DFT results

DFT-r2SCAN run on C54 titanium digermanide, (001)-plane biaxial strain: +1%, cell clamped out of plane finished: avg. NN distance r_NN = 2.623 Å, shortest Ge–neighbor distance in the first coordination shell = 2.623 Å, first-shell Ge bond distance (max.) = 2.953 Å
DFT-r2SCAN run on ordered Sc0.5Al0.5N (space group P-4m2), (110)-plane biaxial strain: +2%, cell clamped out of plane finished: avg. NN distance r_NN = 1.997 Å, shortest Sc–neighbor distance in the first coordination shell = 2.109 Å, first-shell Sc bond distance (max.) = 2.109 Å
r2SCAN+D3(BJ) run on 3R-tantalum disulfide, -3% [0001] uniaxial strain, lateral dimensions fixed finished: avg. NN distance r_NN = 2.462 Å, shortest Ta–neighbor distance in the first coordination shell = 2.461 Å, first-shell Ta bond distance (max.) = 2.464 Å
DFT-r2SCAN run on TiAgGa (space group Amm2), at the lattice parameters of ScAgGa finished: avg. NN distance r_NN = 2.719 Å, mean Ti-site bond distance (CN = 14) = 3.065 Å
DFT-r2SCAN run on rubidium hexafluorotantalate (RbTaF6) (space group Fm-3m), +3% [111] uniaxial strain, lateral dimensions fixed finished: avg. NN distance r_NN = 2.027 Å, shortest F–neighbor distance in the first coordination shell = 1.908 Å, first-shell F bond distance (max.) = 1.908 Å
DFT-r2SCAN run on HfMoSn (space group I4/mmm), at the lattice parameters of HfNbSn finished: avg. NN distance r_NN = 2.875 Å, mean Mo-site bond distance (CN = 12) = 2.973 Å
r2SCAN+D3(BJ) run on Sn2GeSSe5 (space group P3m1), applied [11-20]–[1-100] shear of +3.6% finished: avg. NN distance r_NN = 2.606 Å, shortest Sn–neighbor distance in the first coordination shell = 2.665 Å, first-shell Sn bond distance (max.) = 2.703 Å
DFT-r2SCAN run on Mg2Mn5STe6 (space group R3m), at the lattice parameters of Mg2Zn5STe6 finished: avg. NN distance r_NN = 2.619 Å, mean Mn-site bond distance (CN = 4) = 2.652 Å
DFT-r2SCAN run on MnGa (space group Cmcm), +1.2% shear strain between [100] and [010] finished: avg. NN distance r_NN = 2.544 Å, shortest Mn–neighbor distance in the first coordination shell = 2.544 Å, first-shell Mn bond distance (max.) = 3.033 Å
DFT-r2SCAN run on Na2HgSiS4 (space group I-42m), at the lattice parameters of Ag2HgSiS4 finished: avg. NN distance r_NN = 2.283 Å, mean Na-site bond distance (CN = 4) = 2.574 Å
DFT-r2SCAN run on ordered AgZn0.5Cd0.5 (space group I-4m2), at the lattice parameters of Ag2ZnIn finished: avg. NN distance r_NN = 2.925 Å, mean Cd-site bond distance (CN = 12) = 2.931 Å
DFT-r2SCAN run on Al2CS (space group P-4m2), applied [001]–[110] shear of +6.75% finished: avg. NN distance r_NN = 2.050 Å, shortest S–neighbor distance in the first coordination shell = 2.309 Å, first-shell S bond distance (max.) = 2.390 Å
DFT-r2SCAN run on ordered Sc0.5Ga0.25Al0.25N (space group P2/m), +2% [100] uniaxial strain, lateral dimensions fixed finished: avg. NN distance r_NN = 2.146 Å, shortest Sc–neighbor distance in the first coordination shell = 2.209 Å, first-shell Sc bond distance (max.) = 2.264 Å
DFT-HSE06 run on yttrium(III) selenide (Y2Se3) (space group Fddd), at the lattice parameters of Y2S3 finished: avg. NN distance r_NN = 2.777 Å, mean Se-site bond distance (CN = 4) = 2.795 Å
DFT-HSE06 run on Pb4GeSe3Te2 (space group R3m), at the lattice parameters of Pb4SnSe3Te2 finished: avg. NN distance r_NN = 3.026 Å, mean Ge-site bond distance (CN = 6) = 2.974 Å
DFT-PBEsol run on MnC4 (space group Pnnm), at the lattice parameters of MnB4 finished: avg. NN distance r_NN = 1.470 Å, avg. 1NN shell distance (C site) = 1.827 Å
DFT-r2SCAN run on Pt3Sb (space group P63/mmc), at the lattice parameters of Rh3Sb finished: avg. NN distance r_NN = 2.747 Å, mean Pt-site bond distance (CN = 12) = 2.778 Å
DFT-r2SCAN run on ordered Ga0.25Al0.75N (space group Amm2), (001)-plane biaxial strain: -1.5%, cell clamped out of plane finished: avg. NN distance r_NN = 1.875 Å, shortest Ga–neighbor distance in the first coordination shell = 1.918 Å, first-shell Ga bond distance (max.) = 1.929 Å
DFT-r2SCAN run on BaLuPd2P2 (space group P-3m1), at the lattice parameters of BaLaPd2P2 finished: avg. NN distance r_NN = 2.731 Å, mean Lu-site bond distance (CN = 12) = 3.067 Å
DFT-r2SCAN run on SrCd2O3 (space group Immm), on the lattice of SrZn2O3 finished: avg. NN distance r_NN = 2.136 Å, mean Cd-site bond distance (CN = 5) = 2.138 Å
DFT-r2SCAN run on Ca4AuGa (space group P4/mmm), at the lattice parameters of Sr4AuGa finished: avg. NN distance r_NN = 3.265 Å, avg. 1NN shell distance (Ca site) = 3.469 Å
DFT-r2SCAN run on Sn2Si7C (space group R3m), (0001)-plane biaxial strain: +1.5%, cell clamped out of plane finished: avg. NN distance r_NN = 2.289 Å, shortest Si–neighbor distance in the first coordination shell = 1.903 Å, first-shell Si bond distance (max.) = 2.633 Å
DFT-PBEsol run on GdIr2Ga2 (space group I4/mmm), +2% uniaxial strain along [001], other dimensions held finished: avg. NN distance r_NN = 2.614 Å, shortest Ir–neighbor distance in the first coordination shell = 2.462 Å, first-shell Ir bond distance (max.) = 2.462 Å
r2SCAN+rVV10 run on PtSBr2 (space group P21/m), (100)-plane biaxial strain: +2%, cell clamped out of plane finished: avg. NN distance r_NN = 2.341 Å, shortest Pt–neighbor distance in the first coordination shell = 2.308 Å, first-shell Pt bond distance (max.) = 2.503 Å